Computed values

As_Ga near the Al$_{2}$O$_{3}$/In$_{0.5}$Ga$_{0.5}$As(001) heterointerface on the cation-terminated face, 0.6 Å into the In$_{0.5}$Ga$_{0.5}$As from interface 1, the upper cation-terminated (001) face of In$_{0.5}$Ga$_{0.5}$As against Al$_{2}$O$_{3}$, site bonded to 2 As + 2 O
functional: HSE06
remark: one site in one model; one charge is only metastable; this method missed its lab check
transition level above valence band of In0.5Ga0.5As (-1/-2): 1.62 eV
transition level below conduction band of In0.5Ga0.5As (-1/-2): -1.10 eV
transition level above valence band of amorphous Al2O3 (-1/-2): 3.98 eV
transition level below conduction band of amorphous Al2O3 (-1/-2): 1.46 eV